DFT results

KMn6P7O24 (P2_1/m)
functional: r2SCAN+U
VB1–VB2 splitting in the spin channel of the VBM: 0.00 eV